4H-silicon carbide in #186, As–vacancy defect pair (As_Si–Vac_Si), 4H polytype, charge -2, spin 1/2, on the quasi-cubic site of Si and the quasi-cubic site of Si, about C1 symmetry, nucleus: C with 3 Si at 1.78 Å, 3.38 Å from the atom with the most spin
functional: HSE06
principal ¹³C hyperfine value (smallest in size): 10.5 MHz
principal ¹³C hyperfine value (middle in size): 10.6 MHz
principal ¹³C hyperfine value (largest in size): 38.1 MHz
core-polarization part of the isotropic ¹³C hyperfine coupling: -10.3 MHz

diamond (carbon), B–vacancy pair (B_C–Vac_C), charge 0, spin 1/2, about Cs symmetry, nucleus: C with 4 C at 1.54 to 1.56 Å, 2.44 Å from the atom with the most spin, mean of 2 alike, the higher in isotropic coupling's size of 2 such
functional: HSE06
remark: may be spin-contaminated
principal ¹³C hyperfine value (smallest in size): 20.7 MHz
principal ¹³C hyperfine value (middle in size): 21.0 MHz
principal ¹³C hyperfine value (largest in size): 32.4 MHz
core-polarization part of the isotropic ¹³C hyperfine coupling: -3.69 MHz